Computed values

crystal & system & method & remark & ¹¹⁵In C_Q [MHz] & asymmetry parameter of the nuclear quadrupole interaction \\
\hline
amorphous InGaZnO4 of low density (5.53 g/cm³) & In atom (bonded to 4 O; to 5 O without the defect; 2.33 Å from the defect) at an O vacancy holding one H (charge +1; as H on metal; the missing O was bonded to 1 In, 1 Ga and 2 Zn; nearest metals Ga at 1.9 Å, Zn at 2.0 Å, In at 2.3 Å, Zn at 2.6 Å and Ga at 3.5 Å) & DFT-r2SCAN & such values missed their lab check, which had only other elements; a learned potential made the glass & -187 & 0.62 \\